Computed values

MS2 predicts that ordered CdS0.25Se0.25Te0.5 (P3m1, no. 156) (remark: doubtful: it includes the strain energy of another functional's geometry) has an energy of formation of -0.46 eV per atom. GGA-PBE predicts that Pb6Mn6Tb (P6/mmm, no. 191) has an energy of formation of 0.23 eV per atom. MACE-MPA-0 (machine-learned potential) predicts that Ga2CS (R3m, no. 160) has an energy of formation of -0.01 eV per atom. PBE+D3(BJ) predicts that ordered Ta0.5Nb0.5SeTe (P3m1, no. 156) has an energy of formation of -0.59 eV per atom. LDA gives CuZnGaSb2 (Pmmm) (remark: doubtful: it includes the strain energy of another functional's geometry) an energy of formation of 0.30 eV per atom. GGA-PBE predicts that magnesium silicon nitride (R3m, no. 160) has an energy of formation of -0.82 eV per atom. LDA gives sodium bismuth titanate (P4mm, no. 99) (remark: doubtful: it includes the strain energy of another functional's geometry) an energy of formation of -2.72 eV per atom. PET-OMat-S (machine-learned potential) gives Y3Sc4N7 (C2/m, no. 12) an energy of formation of -1.84 eV per atom. revTPSS predicts that PdZrSe4 (P2/m, no. 10) (remark: doubtful: it includes the strain energy of another functional's geometry) has an energy of formation of -0.74 eV per atom. GGA-PBE gives AlNbO4 (P-4m2) an energy of formation of -2.65 eV per atom. PBE+U gives Cr3NiCaO8 (R-3m, no. 166) an energy of formation of -2.09 eV per atom. Measurements on In2O3 (R-3c) find a formation enthalpy of -925.92 kJ/mol (α, 298 K). r²SCAN+D3(BJ) gives rh-indium oxide (remark: doubtful: it includes the strain energy of another functional's geometry) an energy of formation of -1.89 eV per atom. r²SCAN predicts that WGeO4 (R-3m) (remark: doubtful: two programs disagree under PBEsol) has an energy of formation of -1.72 eV per atom. LAK gives AlAuSe2 (P-3m1, no. 164) an energy of formation of -0.28 eV per atom. PET-OMat-S (machine-learned potential) gives ordered RbGe0.5Sn0.5I0.5Br2.5 (Pmmm, no. 47) an energy of formation of -1.20 eV per atom. MS2 predicts that ordered Sn0.5Si0.5O2 (P2, no. 3) (remark: doubtful: it includes the strain energy of another functional's geometry) has an energy of formation of -2.18 eV per atom. r²SCAN gives Si7C (P3m1, no. 156) an energy of formation of 0.24 eV per atom. MACE-MPA-0 (machine-learned potential) predicts that BiRh2 (Fm-3m, no. 225) has an energy of formation of 0.11 eV per atom. rSCAN gives WMg3O6 (R-3, no. 148) (remark: doubtful: it includes the strain energy of another functional's geometry) an energy of formation of -2.76 eV per atom. GGA-PBE gives Ni3Lu2B6 (Cmmm, no. 65) an energy of formation of -0.60 eV per atom. LAK predicts that ordered Zr0.5Ti0.5Si0.5Ge0.5 (Pmm2, no. 25) (remark: doubtful: it includes the strain energy of another functional's geometry) has an energy of formation of -0.40 eV per atom. LAK predicts that SnTaS3Se (P3m1, no. 156) (remark: doubtful: it includes the strain energy of another functional's geometry) has an energy of formation of -0.53 eV per atom. PET-OMat-S (machine-learned potential) predicts that NbVC2 (P-6m2, no. 187) has an energy of formation of -0.38 eV per atom. GGA-PBE predicts that Cu2Mn2AsSb (P4mm) (remark: doubtful: it includes the strain energy of another functional's geometry) has an energy of formation of 0.08 eV per atom. MACE-MPA-0 (machine-learned potential) gives Fe2PtPd (Pmmm) an energy of formation of -0.15 eV per atom. GGA-PBEsol predicts that Si2CGe (R3m, no. 160) has an energy of formation of 0.34 eV per atom. GGA-PBE gives Bi2CuLiS6 (R3, no. 146) an energy of formation of -0.16 eV per atom. GGA-PBEsol predicts that an ultrathin sheet of ordered MoS1.5Se0.5 has an energy of formation of -0.91 eV per atom. GGA-PBEsol predicts that Zn5STe4 (R3m) has an energy of formation of -0.44 eV per atom. MACE-MPA-0 (machine-learned potential) gives GeTiO4 (P-6m2, no. 187) an energy of formation of -2.45 eV per atom. PET-OMat-S (machine-learned potential) predicts that ordered AlP0.25As0.75 (P-43m, no. 215) has an energy of formation of -0.51 eV per atom. In the lab, PbS (Fm-3m) shows a formation enthalpy of -100 kJ/mol, or -0.518 eV/atom (298 K). PW91 gives rock-salt lead sulfide an energy of formation of -0.57 eV per atom.